{"compound": "MgAgAs-type ErAuSn", "method": "r²SCAN", "density ρ [g/cm³]": 10.97, "E_hull (compound itself excluded from the hull) [meV per atom]": -180}